Calculated properties

| Formula | Symmetry | Case | Functional | Result |
|---|---|---|---|---|
| TaLiS3 | Pnma | - | MACE-MPA-0+D3(BJ) (machine-learned potential) | incompressibility 50 GPa |
| FeRuBa2Se6 | Fm-3m | - | r2SCAN | net magnetic moment μ 0.8 μ_B/atom |
| InP3N4 | Cm | - | AM05 | calculated E_g 0.0 eV |
| Sn2MgI6 | C2/m | - | HSE06 | calculated E_g 2.7 eV |
| ε1-Cu3Ge | Pmmn | +1% uniaxial strain along [100] | r2SCAN | largest Cu–ligand distance in the first coordination shell 2.658 Å; average strain perpendicular to the loading direction -0.332 % |
| CTe2 | Pbcn | - | r²SCAN+D3(BJ) | cell volume per atom 35 Å3/atom |
| YNa2SbO4 | P2/m | - | PBEsol | reciprocal of the direction-averaged inverse hole effective mass 0.947 m0; G_VRH 48.29 GPa; polycrystalline Young's modulus (Hill) 121.8 GPa; Hill-averaged Poisson ratio 0.262; longitudinal wave speed c_L in a polycrystal 5.587 km/s |
| Pb5SSe4 | C2/m | +1% biaxial strain in the (001) plane | PBEsol | cell volume per atom 28 Å3/atom |
| Zn4Cu2La3 | C2/m | +3.6% shear strain between [100] and [010] | HISS | near-Fermi-level density of states (DOS, window half-width ≈ 0.2 eV) 0.656 states/eV per atom; strain energy E_s 1.369 meV atom⁻¹; shear stress τ 0.607 GPa |
| AuPd2Pt | P4/mmm | - | LDA | formation energy from the elements 0.0 eV/atom |
| PtRh5 | P-62m | - | r²SCAN-L | calculated E_g 0.0 eV |
| Ca4As2HBr | R-3m | - | PET-OMat-S+D3(BJ) (machine-learned potential) | G_VRH 18.51 GPa; polycrystalline Young's modulus (Hill) 47.06 GPa; C11 69.17 GPa; C12 26.92 GPa; C13 27.21 GPa; C33 32.50 GPa |